DFT results

[PET-MAD-S 1.6 (machine-learned potential)] MgCdScN (space group P2/m, monoclinic), superlattice with a 1 + 1 repeat: isotropic shear modulus μ (Hill approximation) = 34.97 GPa, E_VRH = 88.68 GPa, νH = 0.268, aggregate compressional wave velocity VP = 4.923 km s⁻¹, transverse acoustic velocity vT in polycrystalline form = 2.772 km s⁻¹, ΘD (elastic) = 351.3 K
[PET-MAD-S 1.6 (machine-learned potential)] Ca2MgBeSb2H2 (space group P3m1), 2 + 2 superlattice: mean atomic volume = 19.8 Å³ per atom